Crystal & Space group & Case & Functional & Calculated band gap Eg [eV] & experimental value \\
\hline
NaNbV2O6 & C2/m & - & r2SCAN+U & 1.31 & - \\
SrGeP2 & I-42d & - & r2SCAN+rVV10 & 0.89 & - \\
KLa2TaO6 & P21/c & - & DFT (PBE) & 3.95 & - \\
CaFeO(AsO4) & C2/c & - & hybrid DFT (HSE06) & 3.43 & - \\
RbGa4As2 & Cmce & - & r2SCAN+rVV10 & 0.00 & - \\
thallium gold iodide (TlAuI2) & I4/mcm & - & hybrid DFT (HSE06) & 1.88 & - \\
thallium barium oxide (Tl2Ba2O5) & Pnma & - & hybrid DFT (HSE06) & 1.23 & - \\
tungsten molybdenum oxide (WMoO6) & P3 & start: r²SCAN & GW (G0W0@r2SCAN) & 3.69 & - \\
Tl3AsO4 (thallous arsenate) & P63 & - & hybrid DFT (HSE06) & 3.39 & - \\
orthorhombic Sb2Se3 & Pnma & - & hybrid DFT (HSE06) & 1.42 & band gap 1.2 eV (300 K) \\
CdSbO3 & R3 & - & hybrid DFT (HSE06) & 2.23 & - \\
CsH3IF3 & R3 & - & DFT (PBE) & 4.37 & - \\
SrAs2O6 & P-31m & - & DFT (r2SCAN) & 4.40 & - \\
strontium calcium silicide (SrCaSi) & F-43m & - & hybrid DFT (HSE06) & 0.90 & - \\
cesium sodium sulfide (CsNaS) & P4/nmm & - & hybrid DFT (HSE06) & 3.49 & - \\
Na5B3O6(C2O4) & P-1 & - & hybrid DFT (HSE06) & 5.49 & - \\
orthorhombic Sr2ScGaO5 & - & - & DFT (r2SCAN) & 3.43 & - \\
AlB3O6 (aluminium metaborate) & Imm2 & - & hybrid DFT (HSE06) & 6.73 & - \\
cubic barium difluoride & Fm-3m & - & an optimally tuned hybrid with spin-orbit coupling & 11.50 & band gap 10.6 eV \\
Hf4Os7Sb6 & Im-3m & - & DFT (PBE) & 0.00 & - \\
Cs3Sb7 & R3m & - & HSEsol & 1.68 & - \\
clogauite-12H (PbBi4Te4S3) & - & - & hybrid DFT (HSE06) & 0.69 & - \\
CsAuAs & Cmce & - & hybrid DFT (HSE06) & 1.09 & - \\
Si6P3H11 & P1 & - & hybrid DFT (HSE06) & 4.29 & - \\
TlAgS & Cmcm & - & optB86b-vdW & 0.87 & - \\
cesium thallium fluoride (CsTl4F5) & R-3m & - & hybrid DFT (HSE06) & 3.64 & - \\
SiC (carborundum) & Cmc21 & - & hybrid DFT (HSE06) & 3.45 & SiC (4H, P63mc): band gap 3.26 eV (below 5 K) \\
Sr2PO3F3 & Cc & - & an optimally tuned hybrid with spin-orbit coupling & 9.36 & - \\
YMgAsSe & R3m & - & hybrid DFT (HSE06) & 1.31 & - \\
lithium cerium nitride (Li2CeN2) & P-3m1 & - & DFT (r2SCAN) & 1.44 & - \\
intermetallic LuPt2Zn & Fm-3m & - & DFT (r2SCAN) & 0.00 & - \\
cesium potassium hydride (CsKH2) & I41/amd & - & hybrid DFT (HSE06) & 3.65 & - \\